{"compound": "clean Cu(111) surface versus an a-SiO2 surface with 4.1 OH groups per nm²", "system": "initial uptake of HfCl4 after the inhibitor 1-octanethiol (100 Pa; a full layer wherever it stays), at 10 Pa precursor", "method": "transition-state theory on r2SCAN+rVV10 (no better than guessing on published processes)", "remark": "this method missed its lab check on sticking probabilities; first steps on ideal surfaces, not a film's selectivity; one patch of a glass that a learned potential made; the slab has a lower form; this approach missed its lab check on selectivity; uptake on Cu(111) is rough", "log10 of the ratio of the uptake rate on Cu(111) to that on SiO2 at 150 °C": -40.6, "log10 of the ratio of the uptake rate on Cu(111) to that on SiO2 at 250 °C": -33.6}